In experiments on CaTiO3 (Pnma), the thermal conductivity is 4.7 W/(m K) (298 K). With Boltzmann equation in PET-MAD, on a structure that the potential relaxed and DFT didn't, we obtain for orthorhombic CaTiO3 [Pnma] (temperature: 300) a mean lattice thermal conductivity at 300 K by the Boltzmann equation in a learned potential of 4.54 W/(m K), a lattice thermal conductivity in its best direction at 300 K by the Boltzmann equation in a learned potential of 4.68 W/(m K), a lattice thermal conductivity in its worst direction at 300 K by the Boltzmann equation in a learned potential of 4.39 W/(m K), a ratio of the best direction's lattice thermal conductivity to the worst's at 300 K by the Boltzmann equation in a learned potential of 1.07, a mean lattice thermal conductivity with one isotope of each element at 300 K by the Boltzmann equation in a learned potential of 4.55 W/(m K) and a mean width of the phonons, as a share of their frequency, at 300 K by the Boltzmann equation in a learned potential of 4.60 %.

Calculations on monazite-type SrSeO4 with HSE06+D3 yield a net magnetic moment of 0.00 μB per atom.

Calculations on tetragonal Al2SiTe [I-42d] with AMSET without the carriers' screening of phonons (r²SCAN's bands fitted to HSE06's, with spin-orbit coupling) yield a share of polar phonons in the pure crystal's scattering of holes at 900 K of 84 %, a ratio of the best axis's peak power factor with holes at 900 K by AMSET to the worst axis's at that doping of 1.1, a peak power factor with holes at 900 K by AMSET along the best axis of 44.2 μW/(cm K²), a conductivity with 10¹⁹ holes per cm³ at 900 K by AMSET of 43 S/cm and a mobility with 10¹⁹ holes per cm³ at 900 K by AMSET of 27 cm²/(V s).

Calculations on monoclinic Ag2PbO2 [C2/c] with HSE yield a computed least direct gap of 2.65 eV.

With r²SCAN, we obtain for C14 Nb2Co3Si a formation energy of -0.35 eV per atom.

Calculations on a (110)-oriented orthorhombic Al2Se2S surface [Imm2] with r²SCAN yield a surface energy of 0.49 J/m².

With r²SCAN, we obtain for CaGaN [P4/nmm] a formation energy of -0.86 eV per atom.

With self-consistent phonons (a learned potential corrected by r²SCAN, on DFT's structure as the potential relaxed it when warm), we obtain for τ4-FeAl3Si2 [Pbcn] (temperature: 300) a lowest static frequency in the superlattice at 300 K by SCPH in a potential corrected to r2SCAN of 73 cm⁻¹, a static frequency of the softest mode that doubles the cell at 300 K by SCPH in a potential corrected to r2SCAN of 73 cm⁻¹, a static frequency of the lowest optical mode at Γ at 300 K by SCPH in a potential corrected to r2SCAN of 104 cm⁻¹, an anharmonicity σ, with zero-point motion, at 300 K by SCPH in a potential corrected to r2SCAN of 0.20, a volume at 300 K by SCPH in a potential corrected to r2SCAN of 14.40 Å³ per atom and a vibrational free energy at 300 K by SCPH in a potential corrected to r2SCAN of 22.2 meV per atom.

Calculations on trigonal LiMgIn [P3m1] with r²SCAN yield a net magnetic moment of 0.00 μB per atom.

With r²SCAN, we obtain for tetragonal Ti4VN4 [I4/m] a net magnetic moment of 0.15 μB per atom.

Calculations on orthorhombic CaCdO2 [Pmma] with HSE yield a volume of 15.8 Å³ per atom.

Calculations on Sb2TeSe2 [R3m] with r²SCAN's bands fitted to HSE06's (with spin-orbit coupling) yield a band gap of the bands used, in HSE06 with spin-orbit coupling of 0.32 eV.